Simulation summary

- beta-NaFeO2-type magnesium tin nitride: r2SCAN V/N 14 Å^3/atom
- tetragonal NiNb₈(100) surface in I4/mmm, no. 139, 4.8 Å thick layer: HISS (remark: doubtful) DOS within ~0.2 eV of EF 0.674 states/eV per atom
- monoclinic Sc₃NO₃(010) surface in P2₁/m, no. 11, 7.8 Å thick layer: HSE06 valence band maximum below the vacuum level 5.1 eV
- cubic SnCr₄S₈ in F4̄3m, no. 216: LDA DOS within ~0.4 eV of EF 0.348 states/eV per atom, spin polarization ratio near the Fermi energy 66.27 %, max. atomic spin moment ms 2.832 Bohr magnetons
- tetragonal Al₂Pt₂Ba in I4/mmm, no. 139: HSE06 (remark: doubtful: it includes the strain energy of another functional's geometry) heat of formation -1.0 eV atom⁻¹
- monoclinic PdYGe₂(010) surface in P2₁/m, no. 11, 8.5 Å thick layer: r2SCAN average nearest-neighbour interatomic distance 2.628 Å, film thickness (nucleus to nucleus) 6.494 Å, smallest interatomic separation 2.447 Å
- alpha-rubidium azide, Ra_Rb center, 1/8 substitution: r2SCAN substitutional energy 0.9 eV
- tetragonal NiRh₂MgN in P4/mmm, no. 123, Vac_Mg[0] center, 30-site supercell: r2SCAN average displacement of first-nearest-neighbor atoms away from the defect site -0.054 Å, maximum displacement of a host atom from its unrelaxed position 0.087 Å
- tetragonal AlTlPo₂(100) surface in I4/mcm, no. 140, 8.6 Å thick layer: LDA electron affinity χ 4.7 eV
- Si5C3 in P3m1, neutral C interstitial, 32-atom cell: LDA DOS within ~0.4 eV of EF 0.141 states/eV per atom
- open-framework elemental silicon (Si24), Nb_Si center (site 2 of 3), 1/36 substitution: HSE06 substitutional energy 3.0 eV
- Ge3SiC in C2/m, N substituting for C, 1 in 6: LDA (remark: doubtful: it includes the strain energy of another functional's geometry) substitutional energy -1.2 eV
- tetragonal AuCo₂Zr₂ in P4/mbm, no. 127: SevenNet-l3i5 (machine-learned potential) (remark: without LO-TO splitting) highest optical phonon frequency at Γ 235 cm^-1
- trigonal Ga₂In₂PSb₃(112̄0) surface in P3m1, no. 156, 10.8 Å thick layer: r2SCAN+D3(BJ)-ATM valence band maximum below the vacuum level 4.9 eV
- orthorhombic MnMg₂Se₃(100) surface in Imm2, no. 44, 4.2 Å thick layer: optPBE-vdW (remark: not the ground state) net magnetic moment μ 0.8 μB per atom
- orthorhombic AlNiCa(010) surface in Pbcm, no. 57, 7.5 Å thick layer: HSE06 E_vac − EF 2.9 eV